2H-MoS₂, carbon–vacancy defect pair (C(S)–V(S)), 2H polytype, at the measured lattice, charge 0, C3v symmetry, local vibrational mode: the highest of 2, 2-fold degenerate
functional: r2SCAN meta-GGA
isotope shift of the harmonic wavenumber (¹³C in place of ¹²C at the defect's C): -26.9 cm-1

diamond-cubic Ge [Fd-3m], C on Ge's site next to Sb on Ge's site, at the measured lattice, charge +1, C3v symmetry, local vibrational mode: the 2nd highest of 2
functional: r2SCAN meta-GGA
isotope shift of the harmonic wavenumber (¹³C in place of ¹²C at the defect's C): -18.3 cm-1